Relaxed structures from a DFT study of the reaction Ir(hfac)(CO)2* → Ir(CO)2* + hfac* on Ir(211) precovered with 2.2 Si per nm²

They can include metastable forms and reference structures, such as a clean host or a free molecule. Learned potentials proposed many of the starting structures, and made any amorphous part.

A slab (Ir120Si4), relaxed in rev-vdW-DF2 with the first 60 atoms held:
124
Lattice="13.643 0 0 -2.7286 13.3674 0 0 0 27.5" pbc="T T F"
Ir 6.822 0 6
Ir -0.273 1.337 6
Ir 6.276 2.674 6
Ir -0.819 4.01 6
Ir 5.73 5.347 6
Ir -1.364 6.684 6
Ir 5.184 8.02 6
Ir -1.91 9.357 6
Ir 4.639 10.694 6
Ir -2.456 12.031 6
Ir 2.183 0.446 6.788
Ir 8.732 1.782 6.788
Ir 1.637 3.119 6.788
Ir 8.186 4.456 6.788
Ir 1.091 5.792 6.788
Ir 7.64 7.129 6.788
Ir 0.546 8.466 6.788
Ir 7.094 9.803 6.788
Ir 0 11.139 6.788
Ir 6.549 12.476 6.788
Ir 11.187 0.891 7.575
Ir 4.093 2.228 7.575
Ir 10.642 3.565 7.575
Ir 3.547 4.901 7.575
Ir 10.096 6.238 7.575
Ir 3.002 7.575 7.575
Ir 9.55 8.912 7.575
Ir 2.456 10.248 7.575
Ir 9.004 11.585 7.575
Ir 1.91 12.922 7.575
Ir 0 0 8.363
Ir 6.549 1.337 8.363
Ir -0.546 2.674 8.363
Ir 6.003 4.01 8.363
Ir -1.091 5.347 8.363
Ir 5.457 6.684 8.363
Ir -1.637 8.02 8.363
Ir 4.912 9.357 8.363
Ir -2.183 10.694 8.363
Ir 4.366 12.031 8.363
Ir 9.004 0.446 9.151
Ir 1.91 1.782 9.151
Ir 8.459 3.119 9.151
Ir 1.364 4.456 9.151
Ir 7.913 5.792 9.151
Ir 0.819 7.129 9.151
Ir 7.367 8.466 9.151
Ir 0.273 9.803 9.151
Ir 6.822 11.139 9.151
Ir -0.273 12.476 9.151
Ir 4.366 0.891 9.938
Ir 10.914 2.228 9.938
Ir 3.82 3.565 9.938
Ir 10.369 4.901 9.938
Ir 3.274 6.238 9.938
Ir 9.823 7.575 9.938
Ir 2.729 8.912 9.938
Ir 9.277 10.248 9.938
Ir 2.183 11.585 9.938
Ir 8.732 12.922 9.938
Ir 6.802 -0.001 10.703
Ir 13.346 1.331 10.667
Ir 6.245 2.682 10.691
Ir 12.801 4.008 10.706
Ir 5.71 5.329 10.688
Ir 12.249 6.694 10.692
Ir 5.162 8.013 10.705
Ir 11.712 9.34 10.69
Ir 4.61 10.69 10.667
Ir 11.163 12.025 10.709
Ir 2.145 0.433 11.484
Ir 8.699 1.768 11.484
Ir 1.592 3.119 11.479
Ir 8.149 4.448 11.471
Ir 1.06 5.781 11.482
Ir 7.602 7.13 11.476
Ir 0.51 8.461 11.469
Ir 7.058 9.791 11.487
Ir -0.035 11.138 11.479
Ir 6.506 12.476 11.488
Ir 11.175 0.888 12.273
Ir 4.101 2.224 12.273
Ir 10.64 3.564 12.253
Ir 3.535 4.902 12.269
Ir 10.105 6.24 12.27
Ir 3.001 7.571 12.254
Ir 9.536 8.913 12.269
Ir 2.462 10.253 12.274
Ir 9.001 11.583 12.256
Ir 1.884 12.92 12.259
Ir 0.008 0.035 13.103
Ir 6.546 1.386 13.101
Ir -0.536 2.639 13.091
Ir 6.005 4.011 13.129
Ir -1.083 5.396 13.1
Ir 5.465 6.638 13.1
Ir -1.637 8.022 13.131
Ir 4.921 9.394 13.089
Ir -2.166 10.657 13.109
Ir 4.381 11.996 13.092
Ir 1.923 1.795 13.799
Ir 8.479 3.138 13.809
Ir 7.909 5.784 13.791
Ir 0.838 7.157 13.809
Ir 0.262 9.783 13.792
Ir 6.86 11.152 13.818
Ir 8.928 0.433 13.912
Ir 1.305 4.439 13.913
Ir 7.306 8.441 13.912
Ir -0.3 12.46 13.911
Ir 4.309 0.893 14.545
Ir 10.864 2.21 14.541
Ir 3.736 3.548 14.516
Ir 10.32 4.913 14.539
Ir 3.218 6.213 14.537
Ir 9.735 7.55 14.511
Ir 2.691 8.92 14.543
Ir 9.226 10.214 14.54
Ir 2.141 11.559 14.545
Ir 8.68 12.929 14.545
Si 12.575 3.957 15.056
Si 4.938 7.97 15.056
Si 10.922 11.978 15.063
Si 3.85 13.316 15.053
